First-principles data

According to RPBE//rev-vdW-DF2, PF$_2$(ads) → PF(ads) + F(ads) on the Ru(0001) surface has an activation energy from the adsorbed reactant of 0.73 eV.

According to r²SCAN+rVV10//rev-vdW-DF2, MoF$_3$(ads) → MoF$_2$(ads) + F(ads) on the Mo(110) surface (remark: the same calculation in rev-vdW-DF2 missed its lab check) has an activation energy from the adsorbed reactant of 0.34 eV.

According to RPBE//rev-vdW-DF2, the reaction Rh(acac)(CO)* → Rh(CO)* + acac* on Rh(111) (acac: acetylacetonate) has an activation energy from the adsorbed reactant of 0.83 eV.

According to RPBE//rev-vdW-DF2, the reaction AlH3Br* → AlH2Br* + H* on W(110) has an activation energy from the adsorbed reactant of 0.04 eV.